DFT results

Calculations on tetragonal BaLa2ZnTe5 (barium lanthanum zinc telluride) (I4/mcm) with r2SCAN+rVV10 yield a ΔH_f of -1.6 eV atom⁻¹. Calculations on tetragonal LiAl5Te4 (lithium aluminum telluride) (I-4) with r2SCAN+rVV10 yield a mean atomic volume of 29 Å3/atom. Calculations on the (01-12) facet of α-silver gallium oxide (R-3m) with r2SCAN+rVV10 yield a semi-local DFT ionization potential (IP) of 5.73 eV and a depth of the conduction band minimum below the vacuum level in semilocal DFT of 4.57 eV. Calculations on orthorhombic Mg12 S11 Te1 (Pmmm) with r²SCAN yield a calculated VBM–CBM gap of 1.8 eV. With r²SCAN, we obtain for HfZrC (Imma) a B_0 of 142 GPa. With r²SCAN, we obtain for GdBiO3 (P42/m) a crystallographic density D_x of 7.63 g/cm3, a decomposition energy (negative if stable) of 44 meV per atom and a cohesive energy per atom of 5.46 eV atom⁻¹. With r2SCAN+rVV10, we obtain for PtAg2 (C2/m) a magnetic moment of 0.0 Bohr magnetons per atom. With G₀W₀@r2SCAN, we obtain for hexagonal Al2 C3 O9 (P6_3/m) a bandgap calculated with G0W0 of 9.64 eV.